DFT results

## Cr6 Hf1 P4 in P-6m2, As(P) (6-fold site), substitution level 1/12
r2SCAN+rVV10 results
DOS near EF (about ±0.4 eV): 0.552 states/eV per atom
spin polarization ratio near the Fermi energy: 0.46 %
net spin magnetic moment per cell: 32.44 μB
largest local magnetic moment (spin contribution): 2.162 μB

## Al4 Cr2 Zr1 in I4/mmm, neutral Cr(Al), 28-atom host supercell
HSE06 results
DOS near EF (about ±0.4 eV): 0.434 states/eV per atom

## C2 P1 Se1 Ti4 in P-6m2, Ge(C), substitution level 1/8
HSE06 results
DOS near EF (about ±0.4 eV): 0.316 states/eV per atom

## Ag1 Cu7 in P-6m2
M11-L results
DOS near EF (about ±0.4 eV): 0.283 states/eV per atom

## Sc5Sb4Se in Immm
HISS results
DOS near EF (about ±0.4 eV): 0.211 states/eV per atom

## Mg2 Ni1 Sc2 in Fmmm
mBEEF results
DOS near EF (about ±0.4 eV): 0.590 states/eV per atom

## Co1 Mn3 Se4 in P-43m
PBEsol results
remark: not the ground state; doubtful
DOS near EF (about ±0.4 eV): 0.884 states/eV per atom
spin polarization ratio near the Fermi energy: 6.56 %
largest local magnetic moment (spin contribution): 3.837 μB
MAE per atom (> 0 for easy axis): 0.000 meV per atom
MAE per unit volume (positive for easy-axis anisotropy): 0.000 MJ/m³
orbital magnetic moment μL of the most magnetic species: 0.016 μB

## potassium hexafluorotechnetate(IV) in P-3
OFR2 results
remark: doubtful: the average over energy may be far from the value at the Fermi level itself, and can even change the other way
DOS near EF (about ±0.4 eV): 0.920 states/eV per atom

## Al1 Au2 La2 in P4/mbm, neutral V(Al), 30-atom host supercell
HSE06 results
DOS near EF (about ±0.4 eV): 0.585 states/eV per atom

## tetragonal perovskite monostrontium ruthenate in I4/mcm, Ge(O) (6-fold site), substitution level 1/24
BEEF-vdW results
DOS near EF (about ±0.4 eV): 0.423 states/eV per atom
spin polarization ratio near the Fermi energy: -35.05 %
net spin magnetic moment per cell: 13.98 μB
largest local magnetic moment (spin contribution): 1.443 μB

## As2 Cu1 Yb1 in P4/nmm
r2SCAN+SOC results
DOS near EF (about ±0.4 eV): 2.223 states/eV per atom

## In1 Ni3 S2 Sn1 in R-3m, Ge(In), substitution level 1/4
HSE06 results
DOS near EF (about ±0.4 eV): 0.284 states/eV per atom

## As4 P1 Se3 Y8 in R-3m, neutral Se(As) (site 2 of 2), 32-atom host supercell
PBEsol results
DOS near EF (about ±0.4 eV): 0.309 states/eV per atom

## Hf1 P6 Y5 in C2/m, S(P) (site 1 of 2), substitution level 1/18
HSE03 results
remark: doubtful: the average over energy may be far from the value at the Fermi level itself, and can even change the other way
DOS near EF (about ±0.4 eV): 0.178 states/eV per atom

## Rh6 Sb1 Sn1 in Fm-3m, neutral V(Rh), 32-atom host supercell
optB88-vdW results
DOS near EF (about ±0.4 eV): 1.053 states/eV per atom

## Al1 N2 Sc3 in P6_3/mmc, neutral V(Al), 48-atom host supercell
HSE06 results
DOS near EF (about ±0.4 eV): 0.274 states/eV per atom

## Mg1 Sn3 in I4/mmm, neutral V(Mg), 32-atom host supercell
BEEF-vdW results
DOS near EF (about ±0.4 eV): 0.542 states/eV per atom

## Au1 In3 Pd12 in P4/mmm, Pb(In) (site 2 of 2), substitution level 1/6
LDA results
DOS near EF (about ±0.4 eV): 0.830 states/eV per atom

## C1 Ge1 Pb2 in R3m, N(C), x_N = 14.3%
LDA results
DOS near EF (about ±0.4 eV): 0.248 states/eV per atom

## Hf2 Se8 Ta1 Ti1 in C2/m
LDA results
DOS near EF (about ±0.4 eV): 0.373 states/eV per atom

## Ir4CuGa3 in I4/mmm
r2SCAN+D3(BJ)-ATM results
DOS near EF (about ±0.4 eV): 0.334 states/eV per atom

## MnFe2Si in Fm-3m, Cd substituting for Si, 1 in 8
PBEsol results
DOS near EF (about ±0.4 eV): 0.795 states/eV per atom
spin polarization ratio near the Fermi energy: 76.91 %
net spin magnetic moment per cell: 22.03 μB
largest local magnetic moment (spin contribution): 2.493 μB

## Pd3Au2Cu3 in Pmmm, Pt substituting for Pd (site 2 of 3), 1 in 12
r2SCAN+rVV10 results
DOS near EF (about ±0.4 eV): 0.469 states/eV per atom

## hcp Fe in P63/mmc, Nb substituting for Fe, 1 in 36
r2SCAN results
DOS near EF (about ±0.4 eV): 0.977 states/eV per atom
spin polarization ratio near the Fermi energy: -68.08 %
net spin magnetic moment per cell: 94.66 μB
largest local magnetic moment (spin contribution): 2.901 μB

## YMn2Al2C in P4/mmm, neutral Mn vacancy, 24-atom cell
HSE06 results
DOS near EF (about ±0.4 eV): 0.322 states/eV per atom
spin polarization ratio near the Fermi energy: -2.64 %
net spin magnetic moment per cell: 18.08 μB
largest local magnetic moment (spin contribution): 3.189 μB

## Al1 La3 O1 in Pm-3m
PBEsol results
DOS near EF (about ±0.4 eV): 0.680 states/eV per atom

## Au2 Co1 Cu1 Sn4 in P2/m, Pt(Cu), substitution level 1/4
PBEsol results
DOS near EF (about ±0.4 eV): 0.483 states/eV per atom

## Ge6 Ta3 V7 in P-62m
r2SCAN+SOC results
DOS near EF (about ±0.4 eV): 0.619 states/eV per atom

## Ta2Mo2SSe6I in Cm, far pair
optB88-vdW results
remark: doubtful: the average over energy may be far from the value at the Fermi level itself, and can even change the other way
DOS near EF (about ±0.4 eV): 0.379 states/eV per atom

## TaW4MoN6 in P-6m2
r2SCAN+SOC results
DOS near EF (about ±0.4 eV): 0.474 states/eV per atom

## Co2 Pu1 Si2 in Fmmm
GAM results
DOS near EF (about ±0.4 eV): 1.676 states/eV per atom
largest local magnetic moment (spin contribution): 4.996 μB

## S5 Sn4 Te3 in Pm, neutral S(Te) (site 2 of 3), 24-atom host supercell
LDA results
DOS near EF (about ±0.4 eV): 0.165 states/eV per atom